Crystal  Symmetry  Case  Theory  Calculated direct gap Eg,dir [eV]  experiment
ZnSe  P42/mnm  (101) surface, 10.4 Å film  r2SCAN meta-GGA  2.422  bulk ZnSe (zincblende, F-43m): band gap = 2.71 eV (300 K)